crystal; case; method; remark; log10 of the zero-point-corrected forward rate per second (at 125 °C); log10 of the zero-point-corrected forward rate per second (at 400 °C); log10 of the zero-point-corrected reverse rate per second (at 125 °C); log10 of the zero-point-corrected reverse rate per second (at 400 °C)
Si dangling bond (backed by three O) near the interface of SiO2 on Si(001) under 1.5% biaxial tension; 3.6 Å into the amorphous SiO2 from interface 2, total charge 0, reaction: Si• + H2 → Si-H + H; LC-ωPBE + transition-state theory with a kT/h prefactor; "one path at one site in one model; the same calculation in HSE06 missed its lab check"; 7.8; 10.1; 10.4; 11.7